Computed values

We ran PBEsol on a (001)-oriented surface of Cu4 Mn1 Se4 (#121) (11.1 Å film) and found that its N(E) within ~0.2 eV of EF is 0.411 states/eV per atom, its spin polarization near the Fermi level is 95.43 % and its largest local magnetic moment (spin contribution) is 3.190 Bohr magnetons.

When Ba2PtGa (R3m) is calculated with r2SCAN+D3(BJ)-ATM, the N(E) within ~0.2 eV of EF is 1.043 states/eV per atom.

We ran HSE06 on a (110)-oriented surface of Al2 Co2 Ni3 (#12) (9.8 Å film) (remark: doubtful: the run may have ended in a false, metastable or unconverged electronic or spin state) and found that its N(E) within ~0.2 eV of EF is 0.215 states/eV per atom, its spin polarization near the Fermi level is 22.13 % and its largest local magnetic moment (spin contribution) is 2.078 Bohr magnetons.

When the (110) surface of HfRhCoGa (F-43m) (4.3 Å film) is calculated with PBEsol, the N(E) within ~0.2 eV of EF is 0.540 states/eV per atom and the largest local magnetic moment (spin contribution) is 0.000 Bohr magnetons.

We ran HSE06 on a (0001)-oriented surface of Mo5 Ta2 (#166) (19.3 Å film) and found that its N(E) within ~0.2 eV of EF is 0.441 states/eV per atom.

When a (100)-oriented surface of Ag1 Ca2 (#139) (3.7 Å film) is calculated with PBEsol (remark: doubtful), the N(E) within ~0.2 eV of EF is 0.614 states/eV per atom.

We ran r2SCAN on a (110)-oriented surface of Cu4 Pt5 (#139) (11.4 Å film) and found that its N(E) within ~0.2 eV of EF is 0.891 states/eV per atom.

We ran HSE06 on a (10-11)-oriented surface of In2 Ni3 (#194) (8.5 Å film) and found that its N(E) within ~0.2 eV of EF is 0.350 states/eV per atom.

When the (100) surface of CaPtAl (Pnma) (14.2 Å film) is calculated with HSE06, the N(E) within ~0.2 eV of EF is 0.473 states/eV per atom.

We ran r2SCAN on the (100) surface of LaTi2Ga4 (I4/mmm) (3.4 Å film) and found that its N(E) within ~0.2 eV of EF is 1.512 states/eV per atom.

We ran r2SCAN on the (001) surface of Pd2Au3Sn2 (C2/m) (7.7 Å film) and found that its N(E) within ~0.2 eV of EF is 0.368 states/eV per atom.

When the (110) surface of Ti4NbCN4 (I4/mmm) (8.5 Å film) is calculated with HISS, the N(E) within ~0.2 eV of EF is 0.290 states/eV per atom.

We ran r2SCAN on a (001)-oriented surface of Au1 Nb4 (#12) (16.2 Å film) and found that its N(E) within ~0.2 eV of EF is 0.917 states/eV per atom.

We ran PBEsol on Co1 Ni1 Pt2 (#25) and found that its N(E) within ~0.2 eV of EF is 1.137 states/eV per atom, its average vF is 2.962 10⁵ m/s, its spin polarization near the Fermi level is -56.12 %, its isotropic shear modulus μ (Hill approximation) is 99.13 GPa, its polycrystalline Young's modulus (Hill) is 263.2 GPa and its largest local magnetic moment (spin contribution) is 1.921 Bohr magnetons.

When P2 Ru2 Sc1 (#139) is calculated with HISS, the N(E) within ~0.2 eV of EF is 0.244 states/eV per atom.

When a (010)-oriented surface of Sn2 Sr1 Zn2 (#11) (4.5 Å film) is calculated with r2SCAN+SOC (remark: doubtful), the N(E) within ~0.2 eV of EF is 0.435 states/eV per atom.